Calculated properties

With DFT-r2SCAN, we obtain for N-melilite (N4O3Si3Y2) (remark: signs depend on the cell's orientation) a piezoelectric constant d14 of 4.8 pC/N and a piezoelectric constant d36 of 0.8 pC/N. With r2SCAN+rVV10 and r2SCAN, we obtain for Ca4Sb2Te (space group #122) (remark: signs depend on the cell's orientation) a piezoelectric constant d14 of 8.2 pC/N and a piezoelectric constant d36 of 9.8 pC/N. With r2SCAN+U and HSE06, we obtain for Ni2FeSbO6 (space group R3) (remark: signs depend on the cell's orientation) a piezoelectric constant d11 of -0.2 pC/N, a piezoelectric constant d14 of 0.4 pC/N, a piezoelectric constant d15 of 5.5 pC/N, a piezoelectric constant d22 of 1.4 pC/N, a piezoelectric constant d31 of 0.2 pC/N and a piezoelectric constant d33 of 0.4 pC/N. Calculations on Ag4Ge2HgS7 (space group #9) with DFT-r2SCAN (remark: signs depend on the cell's orientation) yield a piezoelectric constant d11 of -0.5 pC/N, a piezoelectric constant d12 of -7.5 pC/N, a piezoelectric constant d13 of 5.5 pC/N, a piezoelectric constant d15 of 10.6 pC/N, a piezoelectric constant d24 of -13.2 pC/N and a piezoelectric constant d26 of -26.8 pC/N. Calculations on SrBr2·6H2O (space group #150) with r2SCAN+rVV10 and r2SCAN (remark: signs depend on the cell's orientation) yield a piezoelectric constant d11 of 0.3 pC/N and a piezoelectric constant d14 of -2.9 pC/N. With r2SCAN+rVV10 and r2SCAN, we obtain for Ga2S3 (space group Cm) (remark: signs depend on the cell's orientation) a piezoelectric constant d11 of 6.5 pC/N, a piezoelectric constant d12 of -1.4 pC/N, a piezoelectric constant d13 of -3.6 pC/N, a piezoelectric constant d15 of -1.6 pC/N, a piezoelectric constant d24 of -1.3 pC/N and a piezoelectric constant d26 of -3.8 pC/N. With DFT-r2SCAN, we obtain for Ho3CuSiS7 (space group P63) (remark: signs depend on the cell's orientation) a piezoelectric constant d14 of -2.0 pC/N, a piezoelectric constant d15 of -7.3 pC/N, a piezoelectric constant d31 of -13.7 pC/N and a piezoelectric constant d33 of 36.3 pC/N. Calculations on SrPtWO6 (space group P312) with DFT-r2SCAN (remark: signs depend on the cell's orientation) yield a piezoelectric constant d14 of 6.9 pC/N and a piezoelectric constant d22 of -2.8 pC/N. Calculations on Ge2SeTe (space group #26) with r2SCAN+rVV10 and r2SCAN (remark: signs depend on the cell's orientation) yield a piezoelectric constant d15 of -355 pC/N, a piezoelectric constant d24 of -409 pC/N, a piezoelectric constant d31 of -13.3 pC/N, a piezoelectric constant d32 of 11.7 pC/N and a piezoelectric constant d33 of -2.2 pC/N. Calculations on OSZn2 (space group #122) with DFT-r2SCAN (remark: signs depend on the cell's orientation) yield a piezoelectric constant d14 of -7.0 pC/N and a piezoelectric constant d36 of -7.8 pC/N. Calculations on gamma-Ge4O9Pb with DFT-r2SCAN (remark: signs depend on the cell's orientation) yield a piezoelectric constant d34 of -13.8 pC/N and a piezoelectric constant d36 of -18.3 pC/N. With DFT-r2SCAN, we obtain for La5O24Y11 (space group #1) (remark: signs depend on the cell's orientation) a piezoelectric constant d11 of -0.1 pC/N, a piezoelectric constant d12 of 0.0 pC/N, a piezoelectric constant d13 of -0.2 pC/N, a piezoelectric constant d14 of 0.4 pC/N, a piezoelectric constant d15 of 0.5 pC/N and a piezoelectric constant d16 of -0.3 pC/N. Calculations on Li4Be3(PO4)3Br (space group P-43n) with DFT-r2SCAN (remark: signs depend on the cell's orientation) yield a piezoelectric constant d14 of 2.0 pC/N. With DFT-r2SCAN, we obtain for BaF4Zn (space group #36) (remark: signs depend on the cell's orientation) a piezoelectric constant d15 of 1.4 pC/N, a piezoelectric constant d24 of 23.7 pC/N, a piezoelectric constant d31 of 6.6 pC/N, a piezoelectric constant d32 of -1.6 pC/N and a piezoelectric constant d33 of -12.5 pC/N. Calculations on EuGe4In2Ir4 (space group #121) with PBEsol+U (remark: signs depend on the cell's orientation) yield a piezoelectric constant d14 of 3.5 pC/N and a piezoelectric constant d36 of -0.2 pC/N. Calculations on LaMn5O13Sr4 (space group #6) with r2SCAN+U and HSE06 (remark: signs depend on the cell's orientation) yield a piezoelectric constant d11 of 0.3 pC/N, a piezoelectric constant d12 of -0.6 pC/N, a piezoelectric constant d13 of 0.7 pC/N, a piezoelectric constant d15 of 0.2 pC/N, a piezoelectric constant d24 of 0.8 pC/N and a piezoelectric constant d26 of -0.2 pC/N.